DFT results

| Crystal | Symmetry | Case | Theory | E_vac − EF [eV] |
|---|---|---|---|---|
| Rh4 Ru1 | R-3m | (10-11) facet, 4.6 Å slab | r2SCAN+SOC | 5.02 |